We ran PBEsol on a (010) thin film of TiAl2 (about 12 Å thick) and found that its density of states N(E) averaged over approximately EF ± 0.2 eV is 0.475 states/eV per atom.
We ran r2SCAN on a (001) thin film of ordered NiGe0.5Si0.5 (about 12 Å thick (on the ordered crystal's own axes), with Hf for the outermost Ge) and found that its density of states N(E) averaged over approximately EF ± 0.2 eV is 0.467 states/eV per atom.
We ran PBEsol on TiMoSi4 (110) (space group F222) (6.0 Å film) and found that its density of states N(E) averaged over approximately EF ± 0.2 eV is 0.587 states/eV per atom.
We ran PBEsol on TaNb2CN2 (010) (space group Imm2) (8.8 Å film) and found that its density of states N(E) averaged over approximately EF ± 0.2 eV is 0.408 states/eV per atom.